Computed values

amorphous InGaZnO4, In atom (neighbours O at 2.06, 2.13, 2.17, 2.19, 2.21 and 2.43 Å; nearest metal Ga at 3.02 Å; 4.19 Å from the defect) at an O vacancy (charge +1; the missing O was bonded to 1 Ga and 3 Zn; nearest metals Ga at 1.6 Å, Zn at 2.0 Å, Zn at 2.7 Å, Zn at 2.8 Å and Ga at 3.6 Å) by r2SCAN meta-GGA (remark: a learned potential made the glass; this form is never the stable one in HSE06) => integrated s spin density within the atom's PAW sphere 0.001 electrons, α minus β p-electron population in the atom's PAW sphere 0.000 electrons, spin-up minus spin-down d occupation in the atom's PAW sphere 0.000 electrons